HSE gives BaBe2As2 [I4/mmm] a calculated smallest direct band-gap energy Eg,dir of 0.81 eV.

r2SCAN+D4 predicts that Nb2I7Cl [#9] has a magnetic moment per atom of 0.00 μB/atom.

r²SCAN predicts that Sr2CrMoO6 [#139] has an E_f of -2.77 eV per atom.

r²SCAN predicts that LaRh2As2 [I4/mmm] has an atomic volume of 19.1 Å^3/atom.

r²SCAN predicts that CeFeB2 [#62] has a crystal density of 7.79 g/cc, an energy relative to competing phases of 61 meV per atom and a cohesive energy per atom of 5.61 eV per atom.

r2SCAN+D4 gives β-C2H2O4 a crystal density of 2.04 g/cc and an energy relative to competing phases of 100 meV per atom.

r2SCAN+rVV10 predicts that Ba2AgFeS4 [#11] has a crystal density of 4.70 g/cc, an energy relative to competing phases of -27 meV per atom and a cohesive energy per atom of 4.59 eV per atom.

r²SCAN predicts that MnHg2Tl2 [C2/m] has a maximum magnetic moment on an individual atom of 4.35 Bohr magnetons, a net magnetization of 0.00 T, a magnitude of the spin polarization at the Fermi level of 0.0 % and an energy change from FM to the most stable non-FM ordering of -23 meV per magnetic atom.